[DFT-LDA] Al3Ga2InAs2P4 (space group Cm, monoclinic) (remark: doubtful: it includes the strain energy of another functional's geometry): formation energy = -0.42 eV atom⁻¹
[MACE-MPA-0+D3(BJ) (machine-learned potential)] defect chalcopyrite cadmium indium selenide (space group I-4, tetragonal): formation energy = -0.57 eV atom⁻¹
[MACE-MPA-0 (machine-learned potential)] WPtNi (space group Imm2): formation energy = -0.25 eV atom⁻¹
[DFT-LDA] CdMg2C3N6 (space group C2/m, monoclinic) (remark: doubtful: it includes the strain energy of another functional's geometry): formation energy = -0.55 eV atom⁻¹
[DFT-LDA] monoclinic AlGaO3 (space group C2/m, monoclinic): formation energy = -2.80 eV atom⁻¹
[r2SCAN+D3(BJ)-ATM] BiCdO2Br (space group P2_1/m, monoclinic): formation energy = -1.36 eV atom⁻¹
[MACE-MPA-0 (machine-learned potential)] Al2In4B2Sb3As5 (space group Amm2, orthorhombic): formation energy = 0.00 eV atom⁻¹
[r2SCAN meta-GGA] ScAl4InN6 (space group C2/m): formation energy = -1.21 eV atom⁻¹
[DFT (PBEsol)] WP2 (space group C2/m): formation energy = -0.47 eV atom⁻¹
[WC] Pt2Ni4Si3 (space group Amm2, orthorhombic) (remark: doubtful: it includes the strain energy of another functional's geometry): formation energy = -0.58 eV atom⁻¹
[MACE-MPA-0 (machine-learned potential)] SrPbTiSnO6 (space group R3m): formation energy = -2.41 eV atom⁻¹
[PBE+D3(BJ)] SnMoS4 (space group Pmmn): formation energy = -0.45 eV atom⁻¹
[SevenNet-l3i5 (machine-learned potential)] ordered Sc0.5Al0.5N (space group Pmm2, orthorhombic): formation energy = -1.49 eV atom⁻¹
[PBE+D4] CdZn2S2Se (space group Imm2) (remark: doubtful: it includes the strain energy of another functional's geometry): formation energy = -0.74 eV atom⁻¹
[DFT (PBEsol)] Al3Pd4Ge (space group R3, rhombohedral): formation energy = -0.82 eV atom⁻¹
[PBE+D3(BJ)] Sc4COCl4 (space group P2/m, monoclinic): formation energy = -2.11 eV atom⁻¹